CaClFeO2 [C2/m] was studied in r²SCAN+U, where its bulk over shear modulus equals 2.50, its longitudinal sound speed equals 5.79 km/s, its transverse sound speed equals 2.96 km/s, its mean sound speed equals 3.31 km/s, its Debye temperature equals 389 K and its minimum lattice thermal conductivity equals 1.0 W/(m K).
Within r²SCAN+U+rVV10, BiCl8Fe2 [C2/m] is found to have a distance to the next valence band of its spin of 1.14 eV.
F5ScSn [C2/c] was studied in r2SCAN meta-GGA, where its density equals 3.81 g/cm³.
Cl8Li2PbPu [P-1] was studied in r²SCAN+U, where its mean Bader basin volume (Li) equals 3.8 Å³, its mean Bader basin volume (Pb) equals 25.0 Å³, its mean Bader basin volume (Pu) equals 18.2 Å³ and its mean Bader basin volume (Cl) equals 35.6 Å³.
AgCeCsS3 [Cmcm] was studied in r²SCAN+rVV10 shifted to the HSE06 gap, where its refractive index at 589 nm (along a) equals 3.15, its refractive index at 589 nm (along b) equals 2.43 and its refractive index at 589 nm (along c) equals 3.38.
Co2NiPtN [P4/mmm] was studied in r2SCAN meta-GGA, where its quadrupole coupling size (Ni) equals 3.48 MHz, its highest NQR line (Ni) equals 1.74 MHz, its field gradient Vzz (N) equals 1.10 ×10²¹ V/m², its field gradient's asymmetry (N) equals 0.00, its quadrupole coupling size (N) equals 0.542 MHz and its highest NQR line (N) equals 0.406 MHz.
Mn2Pd3Pt7 [Fmmm] was studied in r2SCAN meta-GGA, where its electrons per atom (filled shells, Mn 3d) equals 5.4, its band centre from the Fermi level (filled shells, Mn 3d) equals -3.01 eV, its electrons per atom (filled shells, Pd 4d) equals 9.3, its band centre from the Fermi level (filled shells, Pd 4d) equals -2.92 eV, its electrons per atom (filled shells, Pt 5d) equals 9.0 and its band centre from the Fermi level (filled shells, Pt 5d) equals -3.23 eV.
copper fluoroborate (Cu(BF4)2) [C2/m] was studied in r²SCAN+rVV10 shifted to the HSE06 gap, where its onset of direct absorption at 1 per μm equals 6.03 eV, its calculated onset above band gap equals 1.40 eV, its onset of direct absorption at 10 per μm equals 6.46 eV, its direct absorption at 589 nm equals 0.00 per μm and its efficiency of an ideal solar cell 0.5 μm thick by direct absorption equals 0.0 %.